Simulation summary

Within rev-vdW-DF2//r2SCAN+rVV10, the reaction O-SiMe3* + Hf(NEtMe)4 → O-Hf(NEtMe)3* + SiMe3(NEtMe) (inhibitor's displacement; following O-H* + SiMe3(NMe2) → O-SiMe3* + HNMe2; the grafted Si is bonded to one O of the surface) on hydroxylated (101) surface of α-cristobalite SiO₂, 4.9 OH nm⁻², all single silanols (surface supercell of 1.63 nm²) (remark: not checked against measurements; a higher saddle may lie on the way; other bonds change too) is found to have a reverse activation energy from the adsorbed products of 2.09 eV.
A Si dangling bond (backed by two Si and one Ge, a model of the Pb1 centre) near the interface of SiO2 on Si0.75Ge0.25(001) strained to Si (1.0 Å into the Si0.75Ge0.25 from interface 1, total charge 0, reaction: Si-H + H2O → Si-OH + H2) was studied in HISS (remark: one path at one site in one model; the products have a lower arrangement; not checked against measurements), where its reverse energy barrier equals 1.68 eV and its EFS − EIS equals 0.67 eV.